Simulation summary

rhombohedral SbLaO3 (R3m) by HISS → maximum zone-centre phonon frequency ω_max of the modelled cell 746.4 cm⁻¹
tetragonal Ga2CuLiS4 (I-4) by DFT (PBEsol) → maximum zone-centre phonon frequency ω_max of the modelled cell 412.6 cm⁻¹
cubic AlPtV (F-43m) by r2SCAN meta-GGA → maximum zone-centre phonon frequency ω_max of the modelled cell 358.3 cm⁻¹
tetragonal KCsTeBr4I2 (I-4m2) by PET-OMAD-S+D3(BJ) (machine-learned potential) → maximum zone-centre phonon frequency ω_max of the modelled cell 200.3 cm⁻¹
monoclinic SiGe2 (Cm) by DFT (PBEsol) → maximum zone-centre phonon frequency ω_max of the modelled cell 400.9 cm⁻¹
CdZn2S3 (Cc) by HSE06 hybrid DFT → maximum zone-centre phonon frequency ω_max of the modelled cell 323.0 cm⁻¹
BaSrCrTaO6 (F-43m) by r2SCAN meta-GGA (remark: not the ground state) → maximum zone-centre phonon frequency ω_max of the modelled cell 826.7 cm⁻¹, largest local spin magnetic moment μ_spin 2.523 μ_B, E_mix (ref. Sr2CrTaO6 and Ba2CrTaO6, both I4/m) 7.920 meV atom⁻¹
monoclinic ordered Cd0.5Hg0.5S (C2) by PET-OMat-S+D3(BJ) (machine-learned potential) → maximum zone-centre phonon frequency ω_max of the modelled cell 319.5 cm⁻¹, E_mix (ref. HgS and CdS, both P3221) 14.40 meV atom⁻¹